GaCl [C2/m], sheet, 1 layer / MS0 / VBM depth below vacuum: 4.90 eV
TiW3(010) surface [Immm], 8.9 Å thin film / HSE06 hybrid DFT (remark: doubtful: it includes the strain energy of another functional's geometry) / surface energy γ: 3.26 J/m^2
MgCd3SSe3 [Cm] / GGA-PBEsol / electron band mass: 0.11 m_e
Rh2Pt(100) surface [I4/mmm], 5.4 Å thin film / GGA-PBEsol / work function Φ: 5.03 eV
PtAu3(110) surface [P4/mmm], 8.1 Å thin film / GGA-PBEsol / electronic density of states near the Fermi level (within about 0.2 eV): 0.448 states/eV per atom
Ag4Al3GaSe8 [P1] / HSE06 hybrid DFT / V/N: 25.0 A^3/atom
TaWMo3 [I4mm], V substituting for W, 1 in 5 / r2SCAN meta-GGA / electronic density of states near the Fermi level (within about 0.4 eV): 0.409 states/eV per atom
BaCaAu2As2 [P-3m1], neutral native Ba interstitial (Ba_i), 24-atom supercell, elemental reference states / vdW-DF3-opt1 (remark: doubtful: it includes the strain energy of another functional's geometry) / formation enthalpy: 1.87 eV
HfZr2SnSe8 [P-3m1], neutral vacancy on the Hf sublattice (VHf), 48 atoms per supercell / HSE06+D3(BJ) (remark: doubtful: the cell, or its vacuum, may be too small for this result) / computed largest gap near EF: 0.806 eV / computed HOMO-LUMO gap: 0.806 eV
Pt2In3 [P-3m1], Cd substitutional on In (CdIn) (11-fold site), 1 in every 18 substituted / r2SCAN meta-GGA / substitution energy: 0.22 eV
La2Ru2Ga2C, (100)-oriented slab, slab thickness of about 13 Å, surface indexed in the ordered cell / GGA-PBEsol / lattice parameter a: 4.252 Å / b lattice parameter: 7.354 Å / average nearest-neighbor distance: 2.278 Å / vertical height h between the lowest and highest atoms: 11.49 Å
SnSi5C2Ge4 [P1], neutral vacancy on the C sublattice (VC) (next to 3 Si and 1 Sn), 24-atom supercell, elemental reference states / PET-OMat-S (machine-learned potential) / formation enthalpy: -1.60 eV
WMoS2Te2, Se substituting for S (next to 1 Mo and 2 W) in a sheet, 1 in 12 / MS-B86bl (remark: doubtful) / VBM depth below vacuum: 4.37 eV
Mo2RuNi [I4/mmm], (100) surface, 7.6 Å film / GGA-PBEsol / work function Φ: 4.55 eV
L12 NbRu3 [Pm-3m] / AM05 / electronic density of states near the Fermi level (within about 0.4 eV): 1.093 states/eV per atom
BaSi4O9 [P-6c2] / GAM (remark: doubtful: it includes the strain energy of another functional's geometry) / heat of formation: -2.62 eV atom⁻¹